Calculated properties

At the r2SCAN meta-GGA level, Al2V4O9 (P-3c1) shows a formation energy from the elements of -2.87 eV atom⁻¹. According to r2SCAN+U, trigonal ZnMnTeO₆ (P312) has a shear modulus μ of 66 GPa and a Young's modulus E of 173 GPa. According to r2SCAN+rVV10, CsAgIn4 (P4/nmm) has a bulk modulus B_0 of 24 GPa. According to PET-MAD, TaNi12Si3 (Im-3m) (temperature: 1600) has a thermal expansion anisotropy (α_max − α_min along the cell axes) from 300 K to 1600 K in MD with a universal potential of 0.0 ppm/°C. At the DFT (PBEsol) level, orthorhombic Ba₆Sr₄La₂Cu₃O₆N₆ (Immm) shows a surface energy of the most stable facet and termination of 0.24 J/m². At the r2SCAN+rVV10 level, trigonal Lu₂SeS₂ (P3₁21) shows a bulk modulus B_0 of 79 GPa. According to r2SCAN meta-GGA, orthorhombic KAs(101) surface (P2₁2₁2₁) has a surface energy γ of 0.22 J/m². According to r2SCAN meta-GGA, cubic Os₂TaAl(311) surface (Fm-3m) has a surface energy γ of 3.63 J/m².